Computed values

compound & system & method & remark & result \\
\hline
gas-phase dissociative ionization e⁻ + GeMe2(OMe)2 → GeMe2(OMe)⁺ + OCH3 + 2 e⁻ & - & PBE0-D3(BJ)//ωB97X-D3(BJ) & not checked against measurements & thermodynamic threshold energy at 0 K 10.14 eV \\
InP & hydrogen–beryllium complex (H_i–Be_In), charge 0, C3v symmetry, local vibrational mode: the highest of 7 found about its light atoms, mainly a stretch of P-H & HSE06 at r2SCAN's lattice & further local modes may be missing & harmonic frequency calculated in the 64-atom host supercell with one k-point 2378 cm^-1 \\